When the recoil ejection of H2O from the surface of amorphous InGaZnO4 slab, bare before 7.7 HF per nm² were added (1.16 nm² cell, 0 K, initial velocity along the outward normal given to the whole H2O unit, which is anchored by 1 O-Zn bond and whose O sits 0.65 Å below the top atom) is calculated with r2SCAN molecular dynamics (remark: not checked against measurements; may be off, as the trajectory didn't conserve energy well; a learned potential made the glass; the threshold for a recoil of one of its atoms alone could be quite different), the threshold recoil energy is 1.70 eV and the ratio of the threshold recoil energy to the frozen-atom removal energy is 1.00.
We ran r2SCAN molecular dynamics on the recoil ejection of HfF4 from the surface of fluorinated m-HfO2(001) (7.6 bridging F nm⁻²), further modified with 0.9 nm⁻² of O each replaced by 2 F (HfF4 kicked as a unit along the outward surface normal, shared ligands included, bound by 3 Hf-O and 3 F-Hf bonds, Hf 1.70 Å below the topmost atom, 1.06 nm² supercell, T = 0 K) (remark: not checked against measurements; may be off, as the trajectory didn't conserve energy well; the threshold for a recoil of one of its atoms alone could be quite different) and found that its threshold recoil energy is 12.4 eV and its ratio of the threshold recoil energy to the frozen-atom removal energy is 1.09.
We ran r2SCAN molecular dynamics on the recoil ejection of O from the surface of initially bare Al(110), then modified (added O: 17.8 per nm²) (kick along the outward normal to the O atom, which has 2 O-Al bonds to the surface and is outermost, 0.90 nm² cell at 0 K) (remark: this method missed its lab check on differences between elements' cohesive energies) and found that its threshold recoil energy is 10.5 eV and its ratio of the threshold recoil energy to the frozen-atom removal energy is 1.16.
When the recoil ejection of H from the surface of Si0.5Ge0.5(100)(2×1) with one H at each end of every dimer, after taking up 2.4 × 10¹⁴ HF/cm² (H bonded to 1 surface Ge atom and 1.66 Å lower than the highest atom, initial velocity along the outward normal, 1.22 nm² supercell, T = 0 K) is calculated with r2SCAN molecular dynamics (remark: not checked against measurements), the threshold recoil energy is 3.26 eV and the ratio of the threshold recoil energy to the frozen-atom removal energy is 1.02.